Computed values

With DFT-r2SCAN, we obtain for Nb dissolved in tungsten [Pm-3n] (remark: this method missed its lab check on differences between solutes) an equilibrium activation energy of diffusion by vacancies, from its most stable site of 6.88 eV.

With PBEsol on r2SCAN geometries, we obtain for Hf dissolved in silver [Fm-3m] (remark: the same calculation in r2SCAN missed its lab check on differences between solutes) an equilibrium activation energy of diffusion by vacancies, from its most stable site of 2.05 eV.